Simulation summary

Q: What does r2SCAN give for a complex of a F dopant on an O site and a S dopant on an O site in monoclinic gallium sesquioxide?
A: The binding energy ((F_O-S_O)³⁺ formed from F_O¹⁺ + S_O²⁺, positive means attraction) is -0.50 eV and the binding energy ((F_O-S_O)¹⁺ formed from F_O¹⁺ + S_O⁰, positive means attraction) is 0.12 eV.

Q: What does r2SCAN give for a random alloy of Nb2.5V2.5Se4 in I4/m?
A: The site-averaged size of the atomic-sphere spin moment on vanadium is 1.44 μB and the site-averaged size of the atomic-sphere spin moment on niobium is 0.11 μB.

Q: What does r2SCAN+rVV10 with HSE06 band edges give for the Cu vacancy in ordered CuAlTe1.5S0.5 in C2?
A: The transition level ε(1−/0) measured from the VBM is 0.06 eV and the transition level ε(1−/0) measured down from the CBM is 2.00 eV.

Task: estimate the r2SCAN result for the (100) surface plane of Gd8Sn3O8 in C2/m (terminated by a half layer of Sn, with O beneath).
Answer: outward relaxation of surface Sn atoms relative to the slab center -0.05 Å